Computed values

CdI2-type titanium(II) chloride / DFT (r2SCAN) (remark: it relaxed far from the starting structure) / Ti spin moment 1.48 Bohr magnetons
Ti<sub>2</sub>Na<sub>2</sub>As<sub>2</sub>O (I4/mmm) / rev-vdW-DF2 / Ti spin moment 0.07 Bohr magnetons
γ-titanium monoaluminide / r2SCAN+D3 / Ti spin moment 0.00 Bohr magnetons
hexagonal pentatitanium trisilicide / RPBE / Ti spin moment 0.00 Bohr magnetons